[G₀W₀@HSE06] CuAlTe2 (space group I-42d): difference between the lowest direct and fundamental band gaps (E_dir − E_g) from G₀W₀ on top of HSE06 = 0.00 eV